isolated Co adatom on Cu(111) with 25% Mn in the top layer
functional: GGA-PBEsol
remark: the added element's arrangement is assumed
shortest distance to an Mn atom at the most stable adsorption site: 2.14 Å
perpendicular height over the clean surface's highest atom, in the most favorable site: 1.59 Å
Bader charge in the most favourable adsorption site: 0.04 e
magnitude of the adatom's Hirshfeld magnetic moment (spin only) at the lowest-energy site: 1.95 μB